Computed values

- HfPtS2Se2 in Pm, sheet, 2 layers: r²SCAN electron effective mass 0.48 m_e
- AuLiI₄ in P2₁/c, sheet, 2 layers: HSE06@PBE electron affinity 5.30 eV
- α-quartz SiO2 in P3121, (0001) surface, 7.3 Å film: GGA-PBEsol surface energy 2.39 J/m2 [measured: SiO2 (quartz, P3121): mean surface energy = 0.78 J/m² (powder)]
- ZrHf₃S₄Se₄ in P3m1, sheet, 2 layers: PBE+D3(BJ) electron affinity 5.12 eV
- WMoN2 in Imm2, (100) surface, 7.2 Å film: GGA-PBE surface energy 1.85 J/m2
- Ta₄HfC₅ in R3̄m, neutral Hf vacancy (V_Hf), 40-atom cell, from the pure elements: GGA-PBEsol formation energy 6.49 eV
- YScAl2Ga2N6 in Pmm2: GGA-PBE (remark: doubtful: the cell and its end members may not have kept one structure) energy of mixing from YSc3Ga2N6 and YAl3Ga2N6 in the Pmm2 structure 1.566 meV/atom
- GeSb2Te4 in R-3m, As substituting for Te (next to 3 Sb and 3 Te), 1 in 16: PET-OMat-S (machine-learned potential) substitution energy -0.02 eV
- Pt2Sn3 in P63/mmc, (0001) surface, 6.5 Å film: GGA-PBE (remark: doubtful: it includes the strain energy of another functional's geometry) surface energy 0.69 J/m2
- RuPt2RhNi2 in C2: GGA-PBEsol volume 13.1 Å³/atom
- CrNiTe2, (11-20) film, about 8 Å thick: DFT-LDA work function 4.74 eV
- RuRh3 in Pm-3m: GGA-PBEsol bulk modulus 310 GPa
- GaInNAs in P3m1: PBE+D3 (remark: doubtful) mean Fermi velocity 3.332 10⁵ m/s
- CuPt-ordered GaAlAs2 in R3m, (11-20) surface, 6.0 Å film: revPBE+D3(BJ) (remark: doubtful: it includes the strain energy of another functional's geometry) surface energy 1.06 J/m2
- ordered Sc₀.₆In₀.₄N in C2/m: PET-MAD-S 1.6 (machine-learned potential) bulk modulus 198 GPa
- ZnHgSeTe(112̄0) in P3m1, 6.5 Å film: LAK ionization potential 5.70 eV
- ordered PdGe₀.₅Si₀.₅(010) in Pmc2₁, 12.3 Å film: GGA-PBE work function 4.12 eV
- Si₃GeSn₂ in Imm2: GGA-PBEsol volume 24.9 Å³/atom
- ordered InSe₀.₅S₀.₅, sheet, under -1.2% of biaxial strain in its plane: r2SCAN+rVV10 computed widest gap near the Fermi level 2.398 eV, computed gap between filled and empty levels 2.398 eV
- NiSi in Pmmn, Al at the Si position (Al_Si), 1 in 16: PET-OMat-S (machine-learned potential) (remark: doubtful: it relaxed to a cell whose proportions differ from the given one's by over 8%) substitution energy -0.21 eV
- 6H-ZnSe in P63mc, Li substituting for Zn (site 1 of 3), 1 in 18: GGA-PBEsol (remark: doubtful) substitution energy 0.21 eV
- Al₃GaPAs₃(112̄0) in R3m, 8.0 Å film: GGA-PBE ionization potential 5.34 eV
- rock-salt TiN in Fm-3m, neutral N vacancy, 32-atom cell, Ti-rich: SevenNet-0 (machine-learned potential) formation energy -0.90 eV
- wurtzite MgTe in P6₃mc, neutral Mg vacancy (V_Mg), 36-atom cell: PBE+D3(BJ) (remark: doubtful) net spin moment of the cell 2 μB
- TiPt2S2Se4 in Cm, sheet, 1 layer: r2SCAN+D3(BJ) (remark: doubtful) electron affinity 4.95 eV
- WC-type MoP: DFT-LDA lattice constant a 3.197 Å, lattice constant c 3.163 Å, density 7.529 g/cm³, mean distance to the nearest neighbour 2.431 Å, shortest distance between two atoms 2.431 Å [measured: a = 3.23 Å (hP2), density = 7.34 g/cm³ (hexagonal, 298 K)]
- alpha-SnO, sheet, 4 layers: r²SCAN electron affinity 3.90 eV [measured: SnO (P4/nmm): electron affinity = 3.8 eV (printed film about 4 nm thick, UPS)]
- FeCo(010) in Amm2, 4.0 Å film: GGA-PBE mean distance to the nearest neighbour 2.374 Å, distance between the film's outermost nuclei 2.160 Å, shortest distance between two atoms 2.326 Å
- In₆SbAs₄P in Cm: r²SCAN bulk modulus 56 GPa
- InBiI₂Br₄ in P1, sheet, 3 layers: rVV10 mean distance to the nearest neighbour 2.834 Å, height between the outermost atoms 16.80 Å, mean spacing of the layers 6.561 Å
- CdGeN2 in P3m1: GGA-PBEsol density of states within about 0.2 eV of the Fermi level 0.114 states/eV per atom, shear modulus (Hill average) 48.67 GPa, Young's modulus (Hill average) 129.7 GPa, elastic constant C11 174.1 GPa, elastic constant C12 91.39 GPa, elastic constant C13 87.48 GPa
- Hg₂Sb₂Te₅ in P3̄m1, neutral Te vacancy (V_Te) (next to 3 Sb), 36-atom cell: DFT-LDA density of states within about 0.4 eV of the Fermi level 0.376 states/eV per atom